tetragonal ordered Ge0.25Si0.75 [#115], at p = 3 GPa by Tersoff (force field) => volume 20.0 Å³/atom
AgCuHgSnTe4 [I-4] by WC => formation energy -0.12 eV/atom
LiTiIrSn [F-43m] by GGA-PBEsol (remark: doubtful) => mean electronic relative permittivity 19.62, long-wavelength refractive index (mean over directions) 4.429
rhombohedral Sb2Se2Te [#166] by PBEsol+D3(BJ) => lowest optical phonon at the zone centre (negative if imaginary) 62.78 cm⁻¹
Sr4GeSI2 [P2/m] by PET-OMat-S (machine-learned potential) => shear modulus (Hill average) 13.80 GPa, Young's modulus (Hill average) 34.63 GPa, Poisson's ratio (Hill average) 0.254, longitudinal speed of sound in a polycrystal 3.210 km/s, transverse speed of sound in a polycrystal 1.842 km/s, elastic Debye temperature 184.2 K
tetragonal Hg2LiBSe4 [#82], +3% (001) biaxial strain by optB88-vdW => energy relative to the unstrained cell 6.781 meV/atom, mean in-plane stress, positive in tension 1.431 GPa
bixbyite In2O3 [#206] by SevenNet-l3i5 (machine-learned potential) => formation energy -1.59 eV/atom; vs experiment: formation enthalpy -930.9 kJ/mol (298 K)
trigonal Co2ZrLaGe2 [#164] by optPBE-vdW => formation energy -0.66 eV/atom